{"formula": "TiNi2Si3", "sg": "I4/mmm", "case": "(101) face, 11.0-Å-thick slab", "xc": "DFT (PBEsol)", "specific surface energy [J/m2]": 2.1}
{"formula": "ordered Hg0.2Zn0.8Te", "sg": "Imm2", "case": "(100) face, 6.5-Å-thick slab", "xc": "DFT (PBEsol)", "specific surface energy [J/m2]": 0.3}